Calculated properties

DFT (PBE) run on Al3Ga2As3Sb2 in R3m finished: ΔH_mix relative to Ga5As3Sb2 (R3m) and Al5As3Sb2 (R3m) = 3.040 meV/atom